Calculated properties

VASP (r²SCAN) with the Fermi model gives 20 nm P-doped Si (4.6×10²⁰ cm⁻³) on In-doped Si (1×10¹⁸ cm⁻³) after annealing at 1200 °C for 0.0013 s a sheet resistance of 246 Ω/sq and an active dopant at the surface of 28.3 10¹⁹ cm⁻³.